Calculated properties

HSE06-D3(BJ)//r2SCAN+rVV10 run on bulk solid phase of MgCl₂ in R-3m, etch reaction MgCl2(s) + Htfac(g) → MgCl(tfac)(g) + HCl(g) (tfac = trifluoroacetylacetonate) (remark: only r2SCAN+rVV10 has a lab check's verdict) finished: ΔE_rxn per atom removed (overall reaction) = 2.15 eV
r2SCAN+rVV10 run on wurtzite AlN(0001) capacitor with Ru(0001) electrodes under short-circuit boundary conditions, 16 cation planes thick, hcp Ru strained to fit the film, abrupt single-domain model, planes counted from the interface that the polarization points away from (remark: not checked against measurements) finished: layer-resolved density of states at E_F for cation layer 1 = 0.0065 per eV per cation, layer-resolved density of states at E_F for cation layer 2 = 0.00058 per eV per cation, layer-resolved density of states at E_F for cation layer 3 = 6.2e-05 per eV per cation, layer-resolved density of states at E_F for cation layer 4 = 6.3e-06 per eV per cation, layer-resolved density of states at E_F for cation layer 5 = 6.7e-07 per eV per cation, layer-resolved density of states at E_F for cation layer 6 = 7.9e-08 per eV per cation
harmonic transition-state theory on r2SCAN+rVV10//rev-vdW-DF2 run on the reaction Rh(CF3C(O)CC(CF3)O)(CO)2* → Rh(CO)2* + CF3C(O)CC(CF3)O* on Rh(100) (remark: the same calculation in rev-vdW-DF2 missed its lab check on barriers; only an estimate, as no saddle converged) finished: log10 of the rate constant of the forward reaction in s⁻¹ at 200 °C = 7.7, log10 of the rate constant of the forward reaction in s⁻¹ at 300 °C = 8.6, log10 of the rate constant of the forward reaction in s⁻¹ at 400 °C = 9.2, log10 of the reverse reaction rate per site in s⁻¹ at unit coverages and 300 °C = 4.1
DD-r2SCAN run on IGZO in #10, complex of a lithium-on-zinc substitution and an aluminum-on-zinc substitution, with its cations ordered, net spin 1 μB at charge +1 and 0 μB at charge 0 (remark: from an extrapolated curve; such barriers missed their lab check, and real ones can be far lower) finished: nonradiative electron capture barrier in the Marcus approximation, charge state +1 before capture = 0.49 eV, classical barrier for hole capture at charge state 0 (configuration-coordinate diagram) = 0.06 eV, activation barrier for capture of a hole at charge 0, Marcus model = 0.05 eV
HISS run on monoclinic HfO2 in P21/c, Sc on Hf's site next to a vacancy of O, on the O site with 4 Hf neighbours at a mean 2.20 Å, net spin 1 μB at charge 0 and 0 μB at charge -1, in a metastable form at charge 0 (remark: such values missed their lab check) finished: photon energy of vertical emission on electron capture at charge 0, if radiative = 0.88 eV, vertical absorption energy for exciting an electron from the defect at charge -1 to the conduction band = 2.98 eV
binary-encounter-Bethe (BEB) theory on G0W0 levels//ωB97X-D3(BJ) run on gaseous OsS, name: osmium monosulfide (remark: not checked against measurements) finished: Maxwellian electron-impact ionization rate coefficient at T_e = 2 eV = 7.8e-16 m³/s, Maxwellian electron-impact ionization rate coefficient at T_e = 3 eV = 4.9e-15 m³/s, Maxwellian electron-impact ionization rate coefficient at T_e = 5 eV = 2.4e-14 m³/s, Maxwellian electron-impact ionization rate coefficient at T_e = 10 eV = 1e-13 m³/s
rev-vdW-DF2 run on solid Fe(C8H9O2)2 (C8H9O2 has SMILES CCOC([O-])=C1C=CC=C1), molecular crystal, space group P21/c, 4 formula units per primitive cell (remark: this method missed its lab check on differences between like compounds; this functional's sublimation energies depend on the pseudopotentials) finished: E_sub (no ZPE or thermal corrections) = 126.6 kJ mol⁻¹, approximate solid-to-gas enthalpy change at 298 K (static energy change − 2RT) = 121.7 kJ mol⁻¹, cohesive energy of the crystal relative to unrelaxed molecules = 133.1 kJ mol⁻¹, energy change on relaxing an isolated molecule from its crystal geometry = -6.4 kJ mol⁻¹
RPBE//r2SCAN+rVV10 run on InF3(01-12), reaction In* + 3 F* + 3 Hdmae(g) → In vacancy + In(dmae)3(g) + 3 HF(g) (dmae = 2-dimethylaminoethoxide) at a top In atom (originally bonded to 6 F), 1.17 nm² cell (remark: r2SCAN+rVV10 missed its lab check on which materials etch) finished: ΔE_rxn per atom removed (overall reaction) = 3.94 eV